First-principles data

Within r2SCAN+rVV10, a free-standing (0001) film of 6 cation layers cut from layered hexagonal (P63/mmc) ZnO (Miller indices referred to a 3.4 × 3.4 × 4.4 Å cell, clean surface) (remark: not checked against measurements) is found to have an out-of-plane distance between metal-ion layers 1 and 2, numbered from each free surface and averaged over the two of 2.175 Å, an out-of-plane distance between metal-ion layers 2 and 3, numbered from each free surface and averaged over the two of 2.232 Å and an out-of-plane distance between metal-ion layers 3 and 4, numbered from each free surface and averaged over the two of 2.219 Å. Within PBE0-D3(BJ)//ωB97X-D3(BJ), the gas-phase ion-pair formation e⁻ + GaH2Br → GaH2⁺ + Br⁻ + e⁻ (remark: not checked against measurements) is found to have a 0 K thermochemical limit for the reaction of 7.73 eV. tetragonal (P42/nmc) ZrO2 with Al on 12.5% of the cation sites and compensating vacancies on 3.12% of the O sites, with the dopants filling adjacent cation planes in turn, normal to the polar phase's a axis (σ = 0, Zr28Al4O62 supercell) was studied in r2SCAN+rVV10, where its CN_eff(Al) equals 4.9, its mean Al bond length equals 1.887 Å, its CN_eff(Zr) equals 6.3, its mean Zr bond length equals 2.134 Å, its CN_eff(O) equals 3.1 and its mean O bond length equals 2.094 Å. Pca2₁ ZrO2 with In on 3.12% and Ta on 3.12% of the cation sites (fully relaxed Zr30InTaO64 supercell, one special quasi-random structure) was studied in PBEsol (remark: not checked against measurements), where its mean high-frequency relative permittivity equals 5.53.